r2SCAN meta-GGA predicts that Ti63Bi (Fmm2, No. 42) has a total magnetic moment per atom of 0.0 μB per atom.
the study of doping limits (r2SCAN, against HSE06's band edges) gives AlSiCN (P3m1, No. 156) an n-type doping limit below the conduction band minimum of 1.12 eV, a lowest Fermi level attainable by p-type doping, referenced to the VBM of 1.06 eV and a larger of the n-type and p-type doping limits of 1.12 eV.
r2SCAN meta-GGA gives Nb3SeS3 (P2_1/m, No. 11) a bulk modulus K of 90 GPa.
r2SCAN meta-GGA predicts that the (310) surface of Nb6C5 (Pmmm) has an energy of oxygen adsorption with the regularized-restored SCAN (r²SCAN) functional of -2.159 eV.
r2SCAN+rVV10 predicts that CaPb2 (I41/amd) has an E_form of -0.5 eV atom⁻¹.
r2SCAN meta-GGA predicts that WFe15P64 (P1, No. 1) has a bulk modulus K of 145 GPa.
r2SCANh gives Zn12CrW11O48 (C2) (no spin) an E_form of -2.1 eV atom⁻¹.
r2SCAN meta-GGA predicts that ErMn2O5 (Pbam, No. 55) has an E_form of -2.8 eV atom⁻¹.
r2SCAN meta-GGA predicts that the (1-31) surface of Hf7TiO16 (P-1) has a surface energy γ of 1.4 J/m2.
HSE06 hybrid DFT predicts that ScMoO4 (P2/c, No. 13) has a theoretical minimum direct energy gap of 1.73 eV.
r2SCAN meta-GGA gives Ba8MgHf12O32 (P1) (no spin) an E_form of -3.5 eV atom⁻¹.
r2SCAN meta-GGA gives the LaSi2P6 (010) surface (Cmc2_1, No. 36) an ionization potential (IP) of 5.0 eV.
r2SCAN, against HSE06's band edges gives Mg_i in orthorhombic perovskite LaGaO3 a deepest defect level measured from the nearest band edge of 0.87 eV.
r2SCAN meta-GGA gives NaInBr4 (P2_12_12_1, No. 19) a total magnetic moment per atom of 0.0 μB per atom.
r2SCAN+rVV10 predicts that Lu3Ru2Cd (P4/mmm, No. 123) (face: (0 0 1)) has a γ_(001) for the most stable termination of 1.04 J/m2 and a work function of the most stable (001) termination of 2.95 eV.
r2SCAN meta-GGA gives the CaLa2S4 (213) surface (I-42d, No. 122) a surface energy γ of 0.8 J/m2.
r2SCAN meta-GGA predicts that RbNaSmNbO5 (P4/nmm, No. 129) has an atomic volume of 15 A^3/atom.
r2SCAN meta-GGA predicts that LiYGa4 (P-6m2, No. 187) has an elongation of the equilibrium morphology of 1, a flatness of the Wulff polyhedron of 1.31, an area fraction of the dominant facet family in the Wulff shape of 38 %, a ⟨γ⟩_Wulff of 1.08 J/m2, a formation energy of a 5-nanometer particle of -0.417 eV atom⁻¹ and a Wulff shape sphericity Ψ of 0.96.
r2SCAN+U predicts that CrTi7F24 (P-1) has a ρ_calc of 3.26 g/cc and a formation energy ΔE_cp relative to the most competing phases of 1 meV atom⁻¹.
r2SCAN meta-GGA predicts that FeGa15Si16O48 (P31m, No. 157) has a bulk modulus K of 156 GPa.
r2SCAN meta-GGA gives the Ti3C2P (11-20) surface (P6_3/mmc, No. 194) an adsorption energy of the undissociated H2 molecule with the r²SCAN meta-GGA of -0.34 eV.
r2SCAN+rVV10 predicts that Sc3InS (Pnma) has a ρ_calc of 4.35 g/cc, a formation energy ΔE_cp relative to the most competing phases of 83 meV atom⁻¹, an energy of cohesion of 4.75 eV atom⁻¹ and a density of states at the Fermi energy of 0.73 per eV per atom.
r2SCAN meta-GGA predicts that the (110) surface of CaAl2O4 (Pna21) has a surface energy γ of 1.1 J/m2.
r2SCAN0 gives CaCF6 (Fm-3m, No. 225) (spin polarization neglected) a theoretical energy gap of 9.9 eV.